Computed values

- HfO₂ (Pca2₁, no. 29), Ru incorporated on the Hf sublattice (Ru_Hf): r2SCAN Bader charge on Ru for defect charge state q = +4 2.46 e, Bader charge on Ru for defect charge state q = +3 2.30 e, Bader charge on Ru for defect charge state q = +2 2.23 e, Bader charge on Ru for defect charge state q = +1 2.14 e, Bader charge on Ru for defect charge state q = 0 1.87 e, Bader charge on Ru for defect charge state q = -1 1.55 e
- ScAl₇N₈ (Cm, no. 8), Ru in an interstitial position (Ruᵢ), alloy with an ordered atomic arrangement: r2SCAN Bader charge on Ru for defect charge state q = +3 0.75 e, Bader charge on Ru for defect charge state q = +2 0.41 e, Bader charge on Ru for defect charge state q = +1 0.04 e, Bader charge on Ru for defect charge state q = 0 -0.51 e, Bader charge on Ru for defect charge state q = -1 -1.00 e, Bader charge on Ru for defect charge state q = -2 -1.47 e